wurtzite AlN with Mg on 25% of the cation sites and Mo on 8.33% of the cation sites, stress-free, one quasi-random Al32Mg12Mo4N48 cell, uniform polarization reversal through the layered hexagonal structure; LDA (remark: not checked against measurements; an electronic state is unsure; a structure wasn't relaxed in its final electronic state; sensitive to the k-mesh or electronic state); switching barrier 72.6 meV per formula unit; energy of the reversed state relative to the start, with the dopants left in place 22.2 meV per formula unit
H/Si(001)-(2×1), reaction GeH4(g) + H* → GeH3* + H2(g) (exchange with a surface group; the molecule's Ge atom gives one of its own H atoms to the leaving group, and takes the surface's) at a surface Ge atom next to Si, 2.36 nm² supercell; transition-state theory on rev-vdW-DF2//r2SCAN+rVV10 (remark: not checked against measurements); log10 of the rate of crossing the barrier in s⁻¹ (from the gas at 1 Torr, per free site, 400 °C) -8.3; log10 of the rate of crossing the barrier in s⁻¹ (from the gas at 1 Torr, per free site, 600 °C) -5.1; log10 of the rate of crossing the barrier in s⁻¹ (from the gas at 1 Torr, per free site, 800 °C) -3.1; log10 of the rate of crossing the barrier in s⁻¹ (from the gas at 1 Torr, per free site, 1000 °C) -1.7
Mo(CH3)F5(ads) → MoF5(ads) + CH3(ads) on Mo(321); harmonic transition-state theory on rev-vdW-DF2 (remark: this method missed its lab check on barriers; further bonds break past the saddle); log10 of the forward rate constant in s⁻¹ (200 °C) 12.4; log10 of the forward rate constant in s⁻¹ (300 °C) 12.4; log10 of the forward rate constant in s⁻¹ (400 °C) 12.4; log10 of the backward rate constant in s⁻¹ (300 °C, per site at unit coverages) -2.8
amorphous HfO2 surface with an OH density of 6.7 nm⁻², bis(ethylcyclopentadienyl)ruthenium adsorbed on a full inhibitor layer of aniline (bound by aniline + OH* → C6H6N* + H2O; 4.2 per nm²), less one molecule per cell,, surface cell area 1.19 nm²; HSE06-D3(BJ)//r2SCAN+rVV10 (remark: not checked against measurements; one patch of a glass that a learned potential made); molecular adsorption energy (negative if bound) -0.87 eV
amorphous In-Ga-Zn oxide (In:Ga:Zn = 2:1:1), Ga atom (bonded to 5 O at 1.85 to 2.32 Å), defect-free, quenched sample 1; r2SCAN with semicore states (remark: such values missed their lab check; a learned potential made the glass); quadrupole coupling C_Q of ⁷¹Ga -19.3 MHz
gas-phase dissociative ionization e⁻ + PHMe → PH⁺ + CH3 + 2 e⁻; ωB97M-V//ωB97X-D3(BJ) (remark: not checked against measurements); thermochemical threshold energy at 0 K 12.88 eV
the reaction CH2CH* → CH2* + CH* on Al-terminated γ-TiAl(110); harmonic transition-state theory on RPBE//rev-vdW-DF2; log10 of the forward rate constant in s⁻¹ (200 °C) 3.5; log10 of the forward rate constant in s⁻¹ (300 °C) 5.2; log10 of the forward rate constant in s⁻¹ (400 °C) 6.4; log10 of the backward rate constant in s⁻¹ (300 °C, per site at unit coverages) -0.4
(2×1) Ge(100) with one chlorine atom chemisorbed on each atom of the surface dimers, etch step (*Ge)2(*GeCl)GeCl + HF(g) → (*Ge)2(*GeCl)GeF + HCl(g) (HF replacing Cl), cell area 1.28 nm²; HSE06-D3(BJ)//r2SCAN+rVV10 with a ωB97M-V cluster correction (remark: r2SCAN+rVV10 missed its lab check on barriers); activation barrier (from the adsorbed state) 1.12 eV; transition-state energy (relative to the separated reactants) 0.86 eV; reverse barrier (from the adsorbed products) 0.61 eV; overall barrier (largest rise from any state to a later one, desorption included) 1.12 eV
diamond (carbon), F_C center, charge -2, spin 1/2, about Cs symmetry, nucleus: C with 4 C at 1.52 to 1.55 Å, 2.31 Å from the atom with the most spin; DD-PBE0 on HSE06 geometries; isotropic ¹³C hyperfine coupling a 46.0 MHz; axial ¹³C hyperfine coupling b (A∥ = a + 2b) 4.13 MHz; net spin on the atom (in its Voronoi cell) 0.037 electrons
substitutional S on the Se site in freestanding GaSe monolayer; r2SCAN+rVV10 (remark: a lower bound, as the guest's own compounds aren't counted; not checked against measurements); formation energy when neutral (Ga-rich, with S from α-S) -1.44 eV; formation energy when neutral (Se-rich, with S from α-S) -0.18 eV
a-SiOₓ (x = 1.5, Si44O66 model), reaction Si-Si + HF → Si-F + H-Si of one molecule with one Si-Si bond, selected typical bond: 2.33 Å, target Si coordination: 1 O and 3 Si, leaving Si coordination: 3 O and 1 Si, angles to the bond at the leaving atom: 105°, 110°, 115°; r2SCAN on r2SCAN+rVV10 geometries (remark: barely checked against measurements; the glass is a bond-switching model; other bonds change too; probably about 0.2 eV too low, to judge by coupled cluster on molecules); transition-state energy (relative to the free gas and the empty glass) 1.27 eV; activation barrier (from the molecule's lowest state beside the bond) 1.13 eV
polar orthorhombic (Pca21) HfO2 with Nb on 12.5% of the cation sites and N on 6.25% of the anion sites, no applied stress, random alloy modelled by one Hf28Nb4O60N4 SQS, single-domain, axis convention: 1 the longest axis, 3 parallel to P on the fluorite-referenced branch; r2SCAN+rVV10 (remark: not checked against measurements); piezoelectric constant e33 -1.21 C/m²; piezoelectric constant e31 -1.86 C/m²; piezoelectric constant e32 -1.53 C/m²; piezoelectric constant e15 -0.37 C/m²; piezoelectric constant e24 0.68 C/m²
alpha-alumina, (C_O–Zr_Al) defect complex, charge -1, C1 symmetry, local vibrational mode: the highest of 2; r²SCAN; share of the mode's kinetic energy (on the defect's C) 0.84; share of the mode's kinetic energy (on an Al 1.86 Å from the defect's C) 0.06; angle of the motion from the c axis (for the defect's C) 43 degrees
Ru in place of one Ni atom 4.0 Å below the Ni/Si-terminated NiSi(111) surface, axes b < a < c; BEEF-vdW on rescaled rev-vdW-DF2 geometries (remark: the same calculation in rev-vdW-DF2 missed its lab check on pure metals); substitution energy (Ru taken from solid Ru, Ni returned to ferromagnetic solid Ni) 0.02 eV
Al0.67Sc0.33N (wurtzite), B content 4.17% of cation sites, σ = 0, Al30Sc16B2N48 SQS (one configuration), homogeneous P reversal, wurtzite → h-BN-like → inverted wurtzite; LDA (remark: the same calculation in r2SCAN+rVV10 missed its lab check; real films switch at far lower fields); intrinsic coercive field from the path's steepest slope (forward) 11.6 MV/cm; intrinsic coercive field from the path's steepest slope (backward) 11.6 MV/cm
amorphous InGaZnO4 of low density (5.24 g/cm³), Ga atom (bonded to 4 O; 3.10 Å from the defect) at an O vacancy (charge +2; the missing O was bonded to 2 Ga and 1 Zn; nearest metals Zn at 2.8 Å, Ga at 3.0 Å, Ga at 3.1 Å, Ga at 3.1 Å and Zn at 3.1 Å); HSE06 on r2SCAN geometries (remark: such values missed their lab check; a learned potential made the glass; includes a lasting rearrangement of the glass; the sign means little, as η is near 1); quadrupole coupling C_Q of ⁷¹Ga 14.5 MHz